DFT results

PBEsol predicts that Te$_{Se}$ in α-BiSeO$_3$Cl (1 in every 4 substituted) (remark: doubtful: two programs disagree under PBEsol) has a substitution energy of -0.53 eV.
HSE06 gives the (110) CrBaO$_4$ surface (I4$_1$/amd, No. 141) (5.6 Å thick) a theoretical smallest direct gap of 4.382 eV. Experiment gives bulk CrBaO4 (Pnma) a band gap of 2.63 eV.
PBEsol gives Hf2S3Se (P21/m) a theoretical widest gap near the Fermi level of 0.764 eV and a theoretical gap between filled and empty levels of 0.764 eV.
SevenNet-0 (machine-learned potential) predicts that V$_{Al}^{×}$ (site 3 of 6) in Al$_6$Cu$_2$NiPt (P3m1, No. 156) (30-atom cell, μ$_i$ = μ$_i$(pure element)) has a defect formation energy of 1.26 eV.
r²SCAN+SOC predicts that Zr$_{Sc}$ in Al$_8$NiSc$_2$ (P4/mmm, No. 123) (1 in every 8 substituted) has a density of states within about 0.4 eV of the Fermi level of 0.304 states/eV per atom.
r²SCAN+rVV10 gives the (010) surface of Sn2SiGe2 (C2/m) (7.6 Å film) a density of states within about 0.2 eV of the Fermi level of 0.472 states/eV per atom.
r²SCAN+SOC predicts that the (110) surface of UAs (Pm-3m) (7.3 Å film) has a work function of 3.69 eV.
optPBE-vdW predicts that Ni$_2$Y$_3$Si$_2$ (Immm, No. 71) (remark: doubtful: it includes the strain energy of another functional's geometry) has an energy of formation of -0.72 eV per atom.
LDA predicts that Pb$_{Cu}$ in Cu$_2$BaO$_2$ (I4$_1$/amd, No. 141) (1 in every 12 substituted) (remark: doubtful) has a net spin moment of the cell of 0.009 μB and a largest spin moment on one atom of 0.003 μB.
MACE-MPA-0 (machine-learned potential) predicts that ordered Sn$_{0.25}$Ge$_{1.75}$Te (Cm, No. 8) (remark: doubtful: it includes the strain energy of another functional's geometry) has an energy of formation of 0.01 eV per atom.
HSE06 gives Mg$_{Ga}$ in GaZnScO$_4$ (Imma, No. 74) (1 in every 4 substituted) (remark: doubtful: it includes the strain energy of another functional's geometry) a substitution energy of 1.35 eV.
LDA gives the (001) Al$_5$Fe surface (Pmma, No. 51) (6.9 Å thick) (remark: doubtful: it includes the strain energy of another functional's geometry) a surface energy of 1.44 J/m².
HSE06 gives the (110) Au$_2$GeBi$_2$ surface (P$\bar{1}$, No. 2) (7.7 Å thick) a density of states within about 0.2 eV of the Fermi level of 0.315 states/eV per atom.
r²SCAN-L predicts that a neutral F vacancy (next to 1 Ag) in SrAg2BiF8 (P-1) (36-atom cell) has a density of states within about 0.4 eV of the Fermi level of 0.529 states/eV per atom.
SOGGA11 gives Sn substituting for Al (site 1 of 3) in Ca2IrPt3Al4 (C222) (1 in 12) (remark: doubtful: it includes the strain energy of another functional's geometry) a substitution energy of 0.80 eV.
optB86b-vdW gives Ga$_{Si}$ (next to 3 C and 1 Si) in Ge$_2$SiC (R3m, No. 160) (dopant: Ga, 12.5%) a density of states within about 0.4 eV of the Fermi level of 0.126 states/eV per atom.
HSE06 predicts that Au substituting for Ag (next to 8 Ag, 1 Pd and 3 Pt) in PtPd2Ag6 (C2/m) (4.17% Au) has a density of states within about 0.4 eV of the Fermi level of 0.217 states/eV per atom.
r2SCAN predicts that the (110) monoclinic NbAlO$_4$ surface (C2/m, No. 12) (3.6 Å thick) has an ionization potential of 7.58 eV.
HSE06 gives F$_{i}^{×}$ in rock-salt InN (Fm$\bar{3}$m, No. 225) (32-atom cell, μ$_i$ = μ$_i$(pure element)) (remark: doubtful: it includes the strain energy of another functional's geometry) a defect formation energy of 2.31 eV.
r²SCAN+rVV10 gives Cu$_{Cr}$ (8-fold site) in Au$_5$Cr$_3$ (Cmmm, No. 65) (dopant: Cu, 16.7%) (remark: not the ground state) a density of states within about 0.4 eV of the Fermi level of 0.491 states/eV per atom, a spin polarisation near the Fermi level of 34.96 %, a net spin moment of the cell of 21.54 μB and a largest spin moment on one atom of 3.948 μB.
r2SCAN predicts that PuGe$_3$ (Pm$\bar{3}$m, No. 221) (remark: not the ground state) has a net moment of 1.24 μB per atom.
MACE-MPA-0 (machine-learned potential) predicts that Sn$_{Sb}$ in Li$_3$SbS$_4$ (I$\bar{4}$2m, No. 121) (1 in every 8 substituted) has a substitution energy of -0.31 eV.
LDA predicts that V$_{Y}^{×}$ in In$_3$Sc$_2$YN$_6$ (P4/mmm, No. 123) (periodic cell with 48 atoms) (remark: doubtful) has a net spin moment of the cell of 0.000 μB and a largest spin moment on one atom of 0.000 μB.
PBEsol gives Pt$_2$SnO$_6$ (C2/m, No. 12) (remark: doubtful: it includes the strain energy of another functional's geometry) an energy of formation of -0.83 eV per atom.